First-principles data

Calculations on Rh3Ge7 (Im-3m) (compare: mixture) with RPBE against the same mixture yield an energy above the competing-phase mixture (RPBE) of 24 meV atom⁻¹.